Calculated properties

With B3LYP-D4/C-PCM, we obtain for the third transition state (TS3) on the pathway in which HF2⁻ attacks Si(OH)3-NHBH2 (a cluster representing SiBN) in water and cleaves its Si–N bond (3 further explicit waters, etchant at 1 mol/L, associative path; at this point: Si-N breaks) a Si-N distance (bond to the leaving group) of 2.352 Å and a magnitude of the imaginary frequency of 213 cm-1.

With B3LYP-D4/C-PCM, we obtain for the first saddle point along the path for aqueous-phase Si–N cleavage by NH2O⁻ in a Si(OH)3–NH2 cluster representing silicon nitride (3 further explicit waters, etchant at 1 mol/L, associative path; at this point: Si-O forms) a Si-N distance (bond to the leaving group) of 1.730 Å, a magnitude of the imaginary frequency of 128 cm-1, a Si-O distance (forming bond) of 2.381 Å and an angle between the forming bond and the bond to the leaving group of 80 degrees.

Calculations on the first transition state in the aqueous cleavage of the Si-N bond of Si(OH)3-NHSiH3 (a cluster model of silicon nitride) by water (helped by acetic acid) (3 further explicit waters, etchant at 1 mol/L, associative path; at this point: Si-O forms) with B3LYP-D4/C-PCM yield a Si-N distance (bond to the leaving group) of 1.871 Å, a magnitude of the imaginary frequency of 141 cm-1, a Si-O distance (forming bond) of 2.329 Å and an angle between the forming bond and the bond to the leaving group of 176 degrees.

Calculations on the transition state of the gas-phase reaction Si(CH3)3(NHSi(CH3)3) + Si(CH3)(OSiH3)3 → Si(CH3)4 + Si(CH3)3(NHSi(OSiH3)3) (singlet path; second reactant: a molecular model of a methyl; surface modeled: a low-k organosilicate) with ωB97X-D3(BJ) yield a Si-N distance (breaking bond) of 1.91 Å, a Si-N Mayer bond order (breaking bond) of 0.66, a Si-C distance (breaking bond) of 2.42 Å, a Si-C Mayer bond order (breaking bond) of 0.39, a Si-C distance (forming bond) of 2.24 Å and a Si-C Mayer bond order (forming bond) of 0.63.

Calculations on the first intermediate in the aqueous cleavage of the Si-N bond of SiF-NH at a corner of the cage Si4(NH)6, whose other corners bear H (a cluster model of silicon nitride) by F⁻ (3 further explicit waters, etchant at 1 mol/L, associative path; at this point: adduct) with B3LYP-D4/C-PCM yield a Si-N distance (bond to the leaving group) of 1.858 Å.

Calculations on the second transition state in the aqueous cleavage of the Si-N bond of Si(OH)2F-NHSiH3 (a cluster model of silicon nitride) by acid hydrolysis with H3O⁺ (3 further explicit waters, etchant at 1 mol/L, associative path; at this point: H transfer) with B3LYP-D4/C-PCM yield a Si-N distance (bond to the leaving group) of 1.963 Å and a magnitude of the imaginary frequency of 315 cm-1.

Calculations on the first intermediate in the aqueous cleavage of the Si-N bond of Si(NH2)3-N(SiH3)2 (a cluster model of silicon nitride) by H2SO4 (3 further explicit waters, etchant at 1 mol/L, its parts already together, associative path; at this point: adduct) with B3LYP-D4/C-PCM yield a Si-N distance (bond to the leaving group) of 1.734 Å, a Si-O distance (new bond) of 1.838 Å and an angle between the new bond and the bond to the leaving group of 92 degrees.

With B3LYP-D4/C-PCM, we obtain for the intermediate in the aqueous cleavage of the Si-N bond of Si(OH)3-NHSiH3 (a cluster model of silicon nitride) by HF (3 further explicit waters, etchant at 1 mol/L, associative path; at this point: adduct) a Si-N distance (bond to the leaving group) of 1.958 Å, a Si-F distance (new bond) of 1.707 Å and an angle between the new bond and the bond to the leaving group of 179 degrees.

Calculations on the gas-phase reaction Si(CH3)3(N(CH3)2) + Si(OH)(NH2)3 → Si(CH3)3(OSi(NH2)3) + HN(CH3)2 (second reactant: a molecular model of a silanol on nitride; surface modeled: silicon nitride) with ωB97X-D3(BJ) yield a Si-N distance (reacting bond in the first reactant) of 1.74 Å, a Si-N Mayer bond order (reacting bond in the first reactant) of 1.07, a Hirshfeld charge on the Si in the first reactant of 0.41 e, a H-O distance (reacting bond in the second reactant) of 0.96 Å and a H-O Mayer bond order (reacting bond in the second reactant) of 0.94.

Calculations on the seventh transition state in the aqueous cleavage of the Si-N bond of SiF2-NH in the ring SiF2NH(SiH2NH)2 (a cluster model of silicon nitride) by acid hydrolysis with H3O⁺ (3 further explicit waters, etchant at 1 mol/L, associative path; at this point: Si-N breaks) with B3LYP-D4/C-PCM yield a Si-N distance (bond to the leaving group) of 2.776 Å and a magnitude of the imaginary frequency of 82 cm-1.

With ωB97X-D3(BJ), we obtain for the gas-phase reaction Si(CH3)3(NHSi(CH3)3) + SiH(OSiH3)3 → SiH(CH3)3 + Si(CH3)3(NHSi(OSiH3)3) (second reactant: a molecular model of a hydride; surface modeled: silica) a Si-N distance (reacting bond in the first reactant) of 1.73 Å, a Si-N Mayer bond order (reacting bond in the first reactant) of 1.08, a Hirshfeld charge on the Si at the reaction site in the first reactant of 0.42 e, a Si-H distance (reacting bond in the second reactant) of 1.47 Å, a Si-H Mayer bond order (reacting bond in the second reactant) of 0.97 and a Hirshfeld charge on the Si at the reaction site in the second reactant of 0.56 e.

With B3LYP-D4/C-PCM, we obtain for TS1 for cleavage of the Si–N bond of Si(NH2)2F–NHSiH3 (silicon nitride cluster model) by aqueous HF (3 further explicit waters, etchant at 1 mol/L, associative path; at this point: Si-F forms) a Si-N distance (bond to the leaving group) of 1.688 Å, a magnitude of the imaginary frequency of 96 cm-1, a Si-F distance (forming bond) of 2.689 Å and an angle between the forming bond and the bond to the leaving group of 82 degrees.

With B3LYP-D4/C-PCM, we obtain for the fifth intermediate in the aqueous cleavage of the Si-N bond of SiH(NH2)2-NHSiH3 (a cluster model of hydrogen-rich nitride or polysilazane) by water (helped by H3PO4) (3 further explicit waters, etchant at 1 mol/L, associative path; at this point: adduct) a Si-N distance (bond to the leaving group) of 1.748 Å, a Si-O distance (new bond) of 1.649 Å and an angle between the new bond and the bond to the leaving group of 119 degrees.

With B3LYP-D4/C-PCM, we obtain for the second intermediate formed during Si–N scission of Si(NH2)2F-NHSiH3 (Si3N4 cluster model) by aqueous HF (4 further explicit waters, etchant at 1 mol/L, associative path; at this point: adduct) a Si-N distance (bond to the leaving group) of 1.779 Å, a Si-O distance (new bond) of 2.006 Å and an angle between the new bond and the bond to the leaving group of 171 degrees.

With B3LYP-D4/C-PCM, we obtain for the intermediate in the aqueous cleavage of the Si-N bond of Si(OH)3-NH2 (a cluster model of silicon nitride) by H2PO4⁻ (3 further explicit waters, etchant at 1 mol/L, associative path; at this point: adduct) a Si-N distance (bond to the leaving group) of 1.977 Å.

With B3LYP-D4/C-PCM, we obtain for the fourth transition state in the aqueous cleavage of the Si-N bond of Si(NH2)3-NH2 (a cluster model of silicon nitride) by H3PO4 (3 further explicit waters, etchant at 1 mol/L, associative path; at this point: Si-N breaks) a Si-N distance (bond to the leaving group) of 2.925 Å and a magnitude of the imaginary frequency of 122 cm-1.

Calculations on the fifth intermediate in the aqueous cleavage of the Si-N bond of SiH2(NH2)-NHSiH3 (a cluster model of hydrogen-rich nitride or polysilazane) by water (helped by H3PO4) (3 further explicit waters, etchant at 1 mol/L, associative path; at this point: adduct) with B3LYP-D4/C-PCM yield a Si-N distance (bond to the leaving group) of 2.029 Å, a Si-O distance (new bond) of 1.656 Å and an angle between the new bond and the bond to the leaving group of 93 degrees.

Calculations on the first transition state in the aqueous cleavage of the Si-N bond of Si(OH)-NH at a corner of the cage Si4(NH)6, whose other corners bear H (a cluster model of silicon nitride) by acid hydrolysis with H3O⁺ (3 further explicit waters, etchant at 1 mol/L, associative path; at this point: Si-O forms) with B3LYP-D4/C-PCM yield a Si-N distance (bond to the leaving group) of 1.912 Å, a magnitude of the imaginary frequency of 98 cm-1, a Si-O distance (forming bond) of 2.447 Å and an angle between the forming bond and the bond to the leaving group of 178 degrees.

Calculations on the fourth transition state in the aqueous cleavage of the Si-N bond of Si(NH2)2(OH)-NHSiH3 (a cluster model of silicon nitride) by H2O2 (keeping its O-O bond) (3 further explicit waters, etchant at 1 mol/L, associative path; at this point: Si-N breaks) with B3LYP-D4/C-PCM yield a Si-N distance (bond to the leaving group) of 2.462 Å and a magnitude of the imaginary frequency of 162 cm-1.

Calculations on the reactant complex of the gas-phase reaction Si(CH3)2(N(CH3)2)2 + C6H5OH → Si(CH3)2(OC6H5)(N(CH3)2) + HN(CH3)2 (singlet; second reactant: a molecular model of a phenolic hydroxyl; surface modeled: an oxidised carbon mask, or a resist) with ωB97X-D3(BJ) yield a Si-N distance (bond that the reaction breaks) of 1.77 Å, a Si-N Mayer bond order (bond that the reaction breaks) of 0.92, a H-O distance (bond that the reaction breaks) of 0.99 Å, a H-O Mayer bond order (bond that the reaction breaks) of 0.90, a Si-O distance (bond that the reaction forms) of 3.58 Å and a Si-O Mayer bond order (bond that the reaction forms) of 0.04.

With B3LYP-D4/C-PCM, we obtain for the intermediate in the aqueous cleavage of the Si-N bond of Si(OH)3-NHSiH3 (a cluster model of silicon nitride) by HF with H3PO4 (3 further explicit waters, etchant at 1 mol/L, its parts already together, associative path; at this point: adduct) a Si-N distance (bond to the leaving group) of 1.995 Å, a Si-F distance (new bond) of 1.696 Å and an angle between the new bond and the bond to the leaving group of 176 degrees.

With B3LYP-D4/C-PCM, we obtain for the fifth transition state in the aqueous cleavage of the Si-N bond of Si(NH2)2F-NHSiH3 (a cluster model of silicon nitride) by acid hydrolysis with H3O⁺ (3 further explicit waters, etchant at 1 mol/L, associative path; at this point: 3 H transfers) a Si-N distance (bond to the leaving group) of 1.833 Å and a magnitude of the imaginary frequency of 711 cm-1.

Calculations on the third intermediate in the aqueous cleavage of the Si-N bond of SiF3-N(SiH3)2 (a cluster model of silicon nitride) by HF with HCl (3 further explicit waters, etchant at 1 mol/L, its parts already together, associative path; at this point: adduct) with B3LYP-D4/C-PCM yield a Si-N distance (bond to the leaving group) of 2.002 Å, a Si-O distance (new bond) of 1.881 Å and an angle between the new bond and the bond to the leaving group of 89 degrees.

Calculations on the fourth transition state in the aqueous cleavage of the Si-N bond of Si(OSiH3)3-NHSiH3 (a cluster model of silicon oxynitride) by F⁻ (3 further explicit waters, etchant at 1 mol/L, associative path; at this point: Si-N breaks) with B3LYP-D4/C-PCM yield a Si-N distance (bond to the leaving group) of 2.740 Å and a magnitude of the imaginary frequency of 62 cm-1.